Simulation summary

formula, space group, functional, result
Sr2ZnWO6, I4/m, r2SCAN shifted to the HSE06 gap, RI at 589 nm (polarization ⊥ c) 2.14; nc(589 nm) 2.15
Sr3Mn2IrO9, "P-3m1, #164", r2SCAN+U, m(Mn) 3.31 μB; m(Ir) -0.96 μB